{"compound": "ScCo₃B₂", "space_group": "P6/mmm, #191", "system": "(112̄0) plane strained biaxially by +1.5%", "method": "DFT-PBEsol", "density of states within about 0.2 eV of the Fermi level [states/eV per atom]": 0.593}
{"compound": "WZrSe2Te2", "space_group": "P3m1", "method": "DFT-r2SCAN", "density of states within about 0.2 eV of the Fermi level [states/eV per atom]": 0.225}
{"compound": "L12 Pt3In", "space_group": "Pm-3m", "method": "DFT (LDA)", "remark": "doubtful", "density of states within about 0.2 eV of the Fermi level [states/eV per atom]": 0.719, "mean Fermi velocity [10⁵ m/s]": 4.059}
{"compound": "hcp Mg", "space_group": "P6₃/mmc, #194", "method": "DFT-PBEsol", "density of states within about 0.2 eV of the Fermi level [states/eV per atom]": 0.376, "mean Fermi velocity [10⁵ m/s]": 9.941, "Drude plasma energy (mean over directions) [eV]": 7.724, "Drude plasma energy (in the basal plane) [eV]": 7.519, "Drude plasma energy (along c) [eV]": 8.118, "resistivity times mean free path, ρλ (mean over directions) [10⁻¹⁶ Ω m²]": 9.504}
{"compound": "CoNiSi₂", "space_group": "P2₁, #4", "method": "DFT (LDA)", "density of states within about 0.2 eV of the Fermi level [states/eV per atom]": 0.416}
{"compound": "NaLaTa₂O₆", "space_group": "P4/mmm, #123", "system": "(110) plane strained biaxially by +2%", "method": "DFT-PBEsol", "density of states within about 0.2 eV of the Fermi level [states/eV per atom]": 0.287, "energy relative to the unstrained cell [meV/atom]": 9.320, "mean in-plane stress, positive in tension [GPa]": 5.813}
{"compound": "PtNi₂", "space_group": "Immm, #71", "method": "DFT-PBEsol", "density of states within about 0.2 eV of the Fermi level [states/eV per atom]": 1.488, "mean Fermi velocity [10⁵ m/s]": 2.724, "spin polarisation near the Fermi level [%]": -68.03, "largest spin moment on one atom [μB]": 0.710}
{"compound": "LaNdH₆", "space_group": "R3̄m, #166", "method": "DFT-PBEsol", "density of states within about 0.2 eV of the Fermi level [states/eV per atom]": 0.211, "spin polarisation near the Fermi level [%]": 89.60, "largest spin moment on one atom [μB]": 3.116}
{"compound": "TaVW₂", "space_group": "Pmmm, #47", "method": "optB88-vdW", "density of states within about 0.2 eV of the Fermi level [states/eV per atom]": 0.914, "mean Fermi velocity [10⁵ m/s]": 4.957}
{"compound": "ZrMoN₂", "space_group": "P3̄m1, #164", "method": "revTPSS", "remark": "doubtful", "density of states within about 0.2 eV of the Fermi level [states/eV per atom]": 0.306}
{"compound": "Rh2Se3", "space_group": "R-3c", "system": "at 1.5 GPa", "method": "DFT-PBE", "remark": "doubtful", "density of states within about 0.2 eV of the Fermi level [states/eV per atom]": 0.233}
{"compound": "ZrRuSi", "space_group": "P-62m", "system": "+2.25% shear strain between [1-100] and [11-20]", "method": "SCAN", "density of states within about 0.2 eV of the Fermi level [states/eV per atom]": 0.403}